| formula | symmetry | case | theory | remark | formation energy [eV] |
|---|---|---|---|---|---|
| tetragonal InGaAl2N4 | I-42m | In_{Al} (q = 0), 40-atom supercell, referenced to the pure elements | GGA-PBEsol | - | 3.1 |
| tetragonal LaZrGe | P4/nmm | Vac_{Zr} (q = 0), 24-atom supercell, referenced to the pure elements | DFT-LDA | doubtful: it includes the strain energy of another functional's geometry | 2.0 |
| Mo2SiGe3 | Cm | neutral Ge vacancy (next to 5 Ge and 5 Mo), 36-atom cell, from the pure elements | DFT-LDA | doubtful: it includes the strain energy of another functional's geometry | 2.2 |
| Hg3Zn3S4Se2 | Cm | neutral Zn interstitial, 36-atom cell, from the pure elements | HSE | doubtful: it includes the strain energy of another functional's geometry | 1.5 |
| rhombohedral zinc selenide (ZnSe) | R3m | Vac_{Se} (q = 0) (site 4 of 4), Se-rich case, periodic cell with 32 atoms | MS1 | doubtful: it includes the strain energy of another functional's geometry | 3.6 |
| orthorhombic ordered In0.2Al0.8N | Imm2 | Vac_{Al} (q = 0) (site 1 of 2), 50-atom supercell, referenced to the pure elements | PET-OMat-S+D3(BJ) (machine-learned potential) | - | 9.7 |
| hexagonal Ca2PdCuP2 | P-6m2 | O_{i} (q = 0), 24-atom supercell, referenced to the pure elements | GGA-PBEsol | - | -2.8 |
| AgInGa2 | P4/mmm | neutral Ag-on-In antisite, 32-atom cell, from the pure elements | DFT-LDA | doubtful: it includes the strain energy of another functional's geometry | 0.4 |
| trigonal YbZn2As2 | P-3m1 | Vac_{As} (q = 0), 30-atom supercell, referenced to the pure elements | GGA-PBEsol | - | 2.4 |
| tetragonal ZrAg2In | P4mm | In_{Zr} (q = 0), 32-atom supercell, referenced to the pure elements | r²SCAN+SOC | doubtful: it includes the strain energy of another functional's geometry | 0.0 |
| tetragonal Fe4Pt3Ni5 | P4/mmm | Vac_{Ni} (q = 0) (next to 4 Fe, 4 Ni and 4 Pt), 48-atom supercell, referenced to the pure elements | r²SCAN | - | 1.5 |
| orthorhombic Sc2SiS | Cmcm | Vac_{Sc} (q = 0) (7-fold site), 32-atom supercell, referenced to the pure elements | SOGGA | doubtful: it includes the strain energy of another functional's geometry | 3.2 |